DFT results

Within HSE06, SrAu2SnSe2S2 (C2) (remark: doubtful: it includes the strain energy of another functional's geometry) is found to have a ΔE_mix vs. I222 SrAu2SnSe4 and I222 SrAu2SnS4 of -3.002 meV atom⁻¹.